Simulation summary

orthorhombic Ba2SiAsP in Pmmn, orthorhombic / r²SCAN+rVV10 / permittivity at 633 nm (ε1): 5.1 / permittivity at 633 nm (ε2): 4.8